Calculated properties

* Ag1 Cu4 Zn5 (110) surface (space group P4/mmm, no. 123), film thickness 8.1 Å: r2SCAN work function 4.55 eV
* As6 Ca3 Hf1 Sc2 (010) surface (space group C2/m, no. 12), film thickness 11.8 Å: r2SCAN+SOC (remark: doubtful: it includes the strain energy of another functional's geometry) surface energy 0.82 J/m2
* Y2Rh3Si (space group R-3m), neutral Y vacancy, 24-atom cell: HSE06 density of states within about 0.4 eV of the Fermi level 0.390 states/eV per atom
* SrRu2GeP (space group I4mm), neutral Ge interstitial, 25-atom cell, from the pure elements: r2SCAN+rVV10 defect formation energy 3.48 eV
* Ca2 Co1 Cu2 O2 S2 (space group I4/mmm, no. 139): BEEF-vdW density of states within about 0.4 eV of the Fermi level 0.379 states/eV per atom, spin polarisation near the Fermi level -76.28 %
* Mg1 Mo2 Si2 (100) surface (space group P4/mbm, no. 127), film thickness 6.6 Å: HSE06 density of states within about 0.2 eV of the Fermi level 0.598 states/eV per atom
* Cu1 Ni2 Pd2 Rh1 (space group I4mm, no. 107): PBEsol net moment 0.22 μB/atom
* Ru3 Te8 (space group R-3, no. 148), neutral interstitial Ru (Ru$_{i}$), supercell size: 33 atoms: r2SCAN calculated gap between filled and empty levels 0.000 eV